hydroxylated m-ZrO₂(-111) with 4.5 bridging OH/nm², reaction C5H7O2* + H2 → Hacac + H* at a full inhibitor layer of acetylacetone (enol) (bound by Hacac + OH* → C5H7O2* + H2O; 3.0 per nm²), 1.33 nm² supercell, gas pressure 10 Pa / transition-state theory on rev-vdW-DF2//r²SCAN+rVV10 (remark: r2SCAN+rVV10 missed its lab check on layers' densities and losses; the loss may only thin the layer) / lg(r_net / s⁻¹) per site, competing pathways excluded, T = 150 °C -23.8 / lg(r_net / s⁻¹) per site, competing pathways excluded, T = 250 °C -18.6 / lg(r_net / s⁻¹) per site, competing pathways excluded, T = 350 °C -15.1 / lg(r_net / s⁻¹) per site, competing pathways excluded, T = 450 °C -12.6
a-HfO₂ with an OH site density of 6.7 sites/nm², reaction [C2H5O]* + Ru(tmm)(CO)3 → [C2H5O]Ru(tmm)(CO)2* + CO (Ru(tmm)(CO)3 = tricarbonyl(trimethylenemethane)ruthenium) at a full inhibitor layer of ethanol (bound by EtOH + OH* → C2H5O* + H2O; 5.9 per nm²), less one molecule per cell,, 1.19 nm² supercell, gas pressure 10 Pa / transition-state theory on optB88-vdW//r²SCAN+rVV10 (remark: not checked against measurements; a higher saddle may lie on the way; from a constrained structure, not a true saddle; one patch of a glass that a learned potential made; the constraint may raise the top; with estimated vibrations) / lg(r_net / s⁻¹) per site, competing pathways excluded, T = 150 °C -30.8 / lg(r_net / s⁻¹) per site, competing pathways excluded, T = 250 °C -25.0 / lg(r_net / s⁻¹) per site, competing pathways excluded, T = 350 °C -21.1
clean tungsten (110) surface, reaction Hf(OiPr)4 → Hf(OiPr)3* + OiPr* (Hf(OiPr)4 = tetraisopropoxohafnium) at a full inhibitor layer of acetic acid (bound by AcOH → C2H3O2* + ½ H2; 7.4 per nm²), less one molecule per cell,, 1.48 nm² supercell, gas pressure 10 Pa / transition-state theory on r²SCAN+rVV10 (remark: not checked against measurements; a higher saddle may lie on the way; the inhibitors move aside, over an unknown barrier; the product can fall back, so it assumes a further step that takes 1 s; with estimated vibrations) / lg(r_net / s⁻¹) per site, competing pathways excluded, T = 150 °C -38.4 / lg(r_net / s⁻¹) per site, competing pathways excluded, T = 250 °C -32.5 / lg(r_net / s⁻¹) per site, competing pathways excluded, T = 350 °C -30.1
clean TiSi₂(001) with the C54 structure, reaction hexyne → C6H9* + H* (by C-H scission; hexyne = 3-hexyne), 1.57 nm² supercell, gas pressure 10 Pa / transition-state theory on rev-vdW-DF2//r²SCAN+rVV10 (remark: this method missed its lab check on sticking probabilities; assumes that the H is carried off; the adsorbed molecule has a nearly broken bond; the slab has a lower form) / lg(r_net / s⁻¹) per site, competing pathways excluded, T = 150 °C 4.4 / lg(r_net / s⁻¹) per site, competing pathways excluded, T = 250 °C 4.4 / lg(r_net / s⁻¹) per site, competing pathways excluded, T = 350 °C 4.4 / lg(r_net / s⁻¹) per site, competing pathways excluded, T = 450 °C 4.3
a-Si₃N₄ slab terminated by NH₂ (4.3 nm⁻²) and NH (4.3 nm⁻²), reaction N-H* + MoOF4 → N-MoOF3* + HF at a full inhibitor layer of acetic acid (bound by AcOH + NH2* → C2H3O2* + NH3; 4.3 per nm²), 1.16 nm² supercell, gas pressure 10 Pa / transition-state theory on optB88-vdW//r²SCAN+rVV10 (remark: not checked against measurements; a structure isn't fully relaxed; from a constrained structure, not a true saddle; its edge-sharing tetrahedra may be unusually reactive; one patch of a glass that a learned potential made; the slab has a lower form; with estimated vibrations) / lg(r_net / s⁻¹) per site, competing pathways excluded, T = 250 °C -0.3 / lg(r_net / s⁻¹) per site, competing pathways excluded, T = 400 °C 0.2 / lg(r_net / s⁻¹) per site, competing pathways excluded, T = 550 °C 0.4
clean ruthenium (0001) surface, reaction Ru(tmm)(CO)3 → Ru(tmm)(CO)2* + CO* (Ru(tmm)(CO)3 = tricarbonyl(trimethylenemethane)ruthenium) at a full inhibitor layer of benzenethiol (bound by PhSH → C6H5* + S* + ½ H2; 1.9 per nm²), less one molecule per cell,, 1.57 nm² supercell, gas pressure 10 Pa / transition-state theory on rev-vdW-DF2//r²SCAN+rVV10 (remark: not checked against measurements; from a constrained structure, not a true saddle; the product can fall back, so it assumes a further step that takes 1 s; with estimated vibrations) / lg(r_net / s⁻¹) per site, competing pathways excluded, T = 150 °C 1.8 / lg(r_net / s⁻¹) per site, competing pathways excluded, T = 250 °C 1.5 / lg(r_net / s⁻¹) per site, competing pathways excluded, T = 350 °C 1.2
a-SiO₂ with an OH site density of 4.1 sites/nm², reaction [C4H7O2]* + MoCl5 → Cl* + [C4H7O2]MoCl4 at a full inhibitor layer of butanoic acid (bound by nPrCOOH + OH* → C4H7O2* + H2O; 3.4 per nm²), less one molecule per cell,, 1.45 nm² supercell, gas pressure 10 Pa / transition-state theory on HSE06-D3(BJ)//r²SCAN+rVV10 (remark: not checked against measurements; one patch of a glass that a learned potential made; the slab has a lower form; with estimated vibrations) / lg(r_net / s⁻¹) per site, competing pathways excluded, T = 250 °C -9.0 / lg(r_net / s⁻¹) per site, competing pathways excluded, T = 400 °C -7.2 / lg(r_net / s⁻¹) per site, competing pathways excluded, T = 550 °C -6.0
clean copper (111) surface, reaction Hf(MeCp)2Me(OMe) → Hf(MeCp)2(OMe)* + Me* (Hf(MeCp)2Me(OMe) = methoxo(methyl)bis(methylcyclopentadienyl)hafnium) at a full inhibitor layer of acetic acid (bound by AcOH → C2H3O2* + ½ H2; 6.7 per nm²), 1.48 nm² supercell, gas pressure 10 Pa / transition-state theory on r²SCAN+rVV10 (remark: not checked against measurements; a higher saddle may lie on the way; a lower path may exist; a product has no bond to the surface, and might desorb; an unconfirmed saddle; its electronic state is in doubt; the inhibitors move aside, over an unknown barrier; the product can fall back, so it assumes a further step that takes 1 s; with estimated vibrations) / lg(r_net / s⁻¹) per site, competing pathways excluded, T = 150 °C -29.4 / lg(r_net / s⁻¹) per site, competing pathways excluded, T = 250 °C -24.5 / lg(r_net / s⁻¹) per site, competing pathways excluded, T = 350 °C -21.9
bare Mo(110), reaction Hf(NMe2)4 → Hf(NMe2)3* + NMe2* (Hf(NMe2)4 = tetrakis(dimethylamido)hafnium) at a full inhibitor layer of pyridine (bound by pyridine → C5H4N* + ½ H2; 4.6 per nm²), less one molecule per cell,, 1.54 nm² cell, gas at 10 Pa / transition-state theory on r²SCAN+rVV10 (remark: not checked against measurements; with estimated vibrations) / lg(r_net / s⁻¹) per site, competing pathways excluded, T = 150 °C -20.8 / lg(r_net / s⁻¹) per site, competing pathways excluded, T = 250 °C -18.0 / lg(r_net / s⁻¹) per site, competing pathways excluded, T = 350 °C -16.2
a-Si₂N₂O surface with 1.7 NH₂ nm⁻², 3.4 OH nm⁻² and 3.4 NH nm⁻², reaction N-H* + PH2(tBu) → N-PH(tBu)* + H2 (PH2(tBu) = (tert-butyl)phosphine), 1.18 nm² supercell, gas pressure 10 Pa / transition-state theory on rev-vdW-DF2//r²SCAN+rVV10 (remark: this method missed its lab check on sticking probabilities; its edge-sharing tetrahedra may be unusually reactive; one patch of a glass that a learned potential made; the slab has a lower form; with estimated vibrations) / lg(r_net / s⁻¹) per site, competing pathways excluded, T = 150 °C -21.2 / lg(r_net / s⁻¹) per site, competing pathways excluded, T = 250 °C -17.2 / lg(r_net / s⁻¹) per site, competing pathways excluded, T = 350 °C -14.5 / lg(r_net / s⁻¹) per site, competing pathways excluded, T = 450 °C -12.6
clean TiN(100) surface, reaction Ru(EtCp)2 → C14H17Ru* + H* (by C-H scission, on the surface's metal atoms; Ru(EtCp)2 = bis(ethylcyclopentadienyl)ruthenium) at a full inhibitor layer of bis(dimethylamino)dimethylsilane (bound by SiMe2(NMe2)2 → SiC4H12N* + C2H6N*; 1.1 per nm²), less one molecule per cell,, 1.78 nm² supercell, gas pressure 10 Pa / transition-state theory on rev-vdW-DF2//r²SCAN+rVV10 (remark: not checked against measurements; assumes that the H is carried off; from a constrained structure, not a true saddle; with estimated vibrations) / lg(r_net / s⁻¹) per site, competing pathways excluded, T = 150 °C -4.2 / lg(r_net / s⁻¹) per site, competing pathways excluded, T = 250 °C -3.6 / lg(r_net / s⁻¹) per site, competing pathways excluded, T = 350 °C -3.1
a-Ta₂O₅ with an OH site density of 4.7 sites/nm², reaction OH* + BuSH → SBu* + H2O (BuSH = butanethiol), 1.27 nm² supercell, gas pressure 10 Pa / transition-state theory on rev-vdW-DF2//r²SCAN+rVV10 (remark: this method missed its lab check on sticking probabilities; a lower path may exist; one patch of a glass that a learned potential made; the slab has a lower form) / lg(r_net / s⁻¹) per site, competing pathways excluded, T = 150 °C -1.4 / lg(r_net / s⁻¹) per site, competing pathways excluded, T = 250 °C -1.5 / lg(r_net / s⁻¹) per site, competing pathways excluded, T = 350 °C -1.5 / lg(r_net / s⁻¹) per site, competing pathways excluded, T = 450 °C -1.5
(0001)-oriented 4H-SiC whose topmost Si atoms each carry one chemisorbed H, reaction Si-H* + Hf(NMe2)4 → Si-Hf(NMe2)3* + HNMe2 (Hf(NMe2)4 = tetrakis(dimethylamido)hafnium), 0.98 nm² supercell, gas pressure 10 Pa / transition-state theory on HSE06-D3(BJ)//r²SCAN+rVV10 (remark: r2SCAN+rVV10 missed its lab check on sticking probabilities; from a constrained structure, not a true saddle; on the hexagonally stacked one of this polytype's two terraces; with estimated vibrations) / lg(r_net / s⁻¹) per site, competing pathways excluded, T = 150 °C -6.8 / lg(r_net / s⁻¹) per site, competing pathways excluded, T = 250 °C -6.6 / lg(r_net / s⁻¹) per site, competing pathways excluded, T = 350 °C -6.4 / lg(r_net / s⁻¹) per site, competing pathways excluded, T = 450 °C -6.2
a-TiO₂ with an OH site density of 4.1 sites/nm², reaction O-H* + Ru(tmm)(CO)3 → O-Ru(CO)3(tmm·H)* (Ru(tmm)(CO)3 = tricarbonyl(trimethylenemethane)ruthenium) at a full inhibitor layer of aniline (bound by aniline + OH* → C6H6N* + H2O; 2.7 per nm²), less one molecule per cell,, 1.46 nm² supercell, gas pressure 10 Pa / transition-state theory on rev-vdW-DF2//r²SCAN+rVV10 (remark: not checked against measurements; an unconfirmed saddle; one patch of a glass that a learned potential made; the product can fall back, so it assumes a further step that takes 1 s; with estimated vibrations) / lg(r_net / s⁻¹) per site, competing pathways excluded, T = 150 °C -6.6 / lg(r_net / s⁻¹) per site, competing pathways excluded, T = 250 °C -7.9 / lg(r_net / s⁻¹) per site, competing pathways excluded, T = 350 °C -8.9
a-Al₂O₃ with an OH site density of 7.2 sites/nm², reaction MoCl5 → MoCl4* + Cl* at a full inhibitor layer of butanoic acid (bound by nPrCOOH + OH* → C4H7O2* + H2O; 4.5 per nm²), 1.11 nm² supercell, gas pressure 10 Pa / transition-state theory on r²SCAN+rVV10 (remark: not checked against measurements; from a constrained structure, not a true saddle; one patch of a glass that a learned potential made; the final products' energy is unknown; the slab has a lower form; with estimated vibrations) / lg(r_net / s⁻¹) per site, competing pathways excluded, T = 250 °C -27.4 / lg(r_net / s⁻¹) per site, competing pathways excluded, T = 400 °C -21.8 / lg(r_net / s⁻¹) per site, competing pathways excluded, T = 550 °C -18.3
bare WC(0001), ending in W, reaction MoCl5 → MoCl4* + Cl* at a full inhibitor layer of aniline (bound by aniline → C6H6N* + ½ H2; 3.4 per nm²), 0.88 nm² cell, gas at 10 Pa / transition-state theory on optB88-vdW//r²SCAN+rVV10 (remark: not checked against measurements; each molecule is taken to wait as the bound ion; from a constrained structure, not a true saddle; other bonds change too; the adsorbed precursor is ionized, so this holds only at about one per cell; the top may be a constrained point on the way into the layer; with estimated vibrations) / lg(r_net / s⁻¹) per site, competing pathways excluded, T = 250 °C 2.3 / lg(r_net / s⁻¹) per site, competing pathways excluded, T = 400 °C 3.9 / lg(r_net / s⁻¹) per site, competing pathways excluded, T = 550 °C 4.0